DFT results

- RuO(cymene) adsorbed on Ru(10-11), cymene: p-cymene: rev-vdW-DF2 (remark: an adsorbate's ring lies on the surface, and has nearly left its metal) shortest bond from adsorbate Ru to surface Ru 2.37 Å, shortest bond from adsorbate C to surface Ru 2.15 Å, shortest bond from adsorbate O to surface Ru 2.04 Å, longest C-C bond length within the adsorbate 1.54 Å, Ru-C bond length within the adsorbate 2.16 Å, Ru-O bond length within the adsorbate 1.97 Å